First-principles data

galena (lead(II) sulfide), shear strain of +1.2% between the [001] and [110] directions by GW (G0W0 from PBE) -> calculated smallest direct gap 0.776 eV [observed: unstrained PbS (rocksalt, Fm-3m): smallest direct gap = 0.41 eV (300 K)]